compound; space group; theory; result; lab value
IrCoSr3O6; #15; HSE06; calculated minimum direct band gap 1.74 eV; -
CaPuF6; Fm-3m; HSE06; calculated minimum direct band gap 4.07 eV; -
K2ThMo3O12; C2/c; r2SCAN; "calculated minimum direct band gap 4.01 eV; calculated energy gap including spin-orbit interaction 3.99 eV"; -
C8H12CdN8O4; #14; r2SCAN+rVV10; calculated minimum direct band gap 3.70 eV; -
NiPS3; #12; HSE06; calculated minimum direct band gap 3.01 eV; band gap = 1.6 eV (monoclinic, approximate)
RaCs6Br8; #148; HSE06; "calculated minimum direct band gap 5.30 eV; calculated energy gap including spin-orbit interaction 5.10 eV; calculated minimum direct band gap with spin-orbit coupling 5.13 eV"; -
CaMgB6O8(OH)6·3H2O; #13; HSE06; "calculated minimum direct band gap 7.38 eV; calculated energy gap including spin-orbit interaction 7.35 eV"; -
CuMgGdAs2; #156; HSE06; calculated minimum direct band gap 0.98 eV; -
BaMg2MnH8; P-3m1; HSE06; calculated minimum direct band gap 2.94 eV; -
NbMnLaCaO6; #7; HSE06; calculated minimum direct band gap 3.91 eV; -
In2FeO4; #141; HSE06; calculated minimum direct band gap 1.09 eV; -
C14H18N4; #7; r2SCAN+rVV10; calculated minimum direct band gap 2.91 eV; -